DFT results

| formula | space group | system | theory | result |
|---|---|---|---|---|
| hexagonal Sr3Ca2Al5Sn | P-6m2, no. 187 | neutral Ca vacancy (V_Ca), 33-atom cell | HSE | electronic DOS in a window of about ±0.4 eV centered on the Fermi energy 0.385 states/eV per atom |
| Ti2InN | P63/mmc | - | r²SCAN | electronic DOS in a window of about ±0.4 eV centered on the Fermi energy 0.504 states/eV per atom |
| monoclinic MgAl4O7 | C2/c, no. 15 | Si-for-Al substitution (Si_Al) (site 2 of 2), 1 in 16 | HSE | calculated widest band gap in the vicinity of the Fermi level 5.804 eV; calculated energy gap between occupied and unoccupied states 0.000 eV |
| RuCoCu | - | (10-10)-oriented film, about 9 Å thick, with Pd for the outermost Cu | r²SCAN | calculated VBM–CBM gap 0.00 eV |